Calculated properties

Ta3In2Se6 (space group #155) by PET-OMat-S (machine-learned potential) → enthalpy of formation -0.69 eV per atom